calcium iridium oxide (Ca5Ir3O12) (P-62m), H substituting for O (5-fold site), 1 in 24 / DFT-r2SCAN (remark: doubtful: the average over energy may be far from the value at the Fermi level itself, and can even change the other way) / density of states within about 0.4 eV of the Fermi level: 0.465 states/eV per atom